DFT results

orthorhombic Sr3Al2Si3 (space group Cmcm, No. 63) by r²SCAN → avg. Bader vol. (Sr) 20.8 Å³, avg. Bader vol. (Al) 17.4 Å³, avg. Bader vol. (Si) 36.3 Å³
tetragonal Ti2Ru5AlB2 (space group P4/mbm, No. 127) by r²SCAN → calculated bandgap 0.0 eV
W2MnRh9 (space group P4/mmm) by r²SCAN → density of electronic states at εF 0.55 per eV per atom
hexagonal CrNb3Te6 (space group P6_322, No. 182) by r²SCAN+rVV10 → minimum chromium–tellurium bond distance d_min 2.74 Å, minimum niobium–tellurium bond distance d_min 2.79 Å
monoclinic TlTaCl6 (space group C2/c, No. 15) by r²SCAN+rVV10 → E above hull 0.0 meV per atom, cohesion energy 3.92 eV per atom, theoretical density 4.81 g/cc, formation energy with SOC -1.571 eV per atom
tetragonal Fr4USe5 (space group I4, No. 79) by r²SCAN+rVV10 → per-atom electron population of the occupied U(6d) states 2.9, per-atom electron population of the occupied U(5f) states 2.8, VBM-referenced center of mass of the occupied U 5f partial DOS -0.99 eV, per-atom electron population of the occupied Se(4p) states 4.7, VBM-referenced center of mass of the occupied Se 4p partial DOS -1.35 eV
monoclinic C10H8N4O6V (space group P2_1, No. 4) by r²SCAN+rVV10 → electron effective mass in a direction tilted 3 degrees from the a axis 7.0 m0, conduction-band effective mass along b 18 m0, conduction-band effective mass at 3° from the normal to the (001) plane 43 m0
PdTeO4 (space group P21/c) by HSE → calculated min. direct gap 1.21 eV
BaMgPF (space group P4/nmm) by r²SCAN shifted to the HSE06 gap → refractive index for 589 nm light polarised normal to the c axis 2.52, refractive index n in the crystallographic c direction at λ = 589 nm 2.43
tetragonal BaCu4TiO(PO4)4 (space group P4/nmm, No. 129) by r²SCAN → m*_DOS (electrons) 8.9 m0, 300 K effective density of conduction-band states NC 6.7e+20 per cm³, energy distance to the next-lowest conduction band with the same spin orientation 0.00 eV, effective mass of holes 16 m0, hole density-of-states effective mass 10 m0, effective density of states for holes at T = 300 K 8.5e+20 per cm³
orthorhombic Zr6AgZn5 (space group Immm, No. 71) by r²SCAN → avg. Bader vol. (Zr) 16.9 Å³, avg. Bader vol. (Ag) 22.5 Å³, avg. Bader vol. (Zn) 20.0 Å³
tetragonal RaLaCuO2(BO3) (space group P4bm, No. 100) by r²SCAN → in-plane (ab) hole effective mass 0.41 m0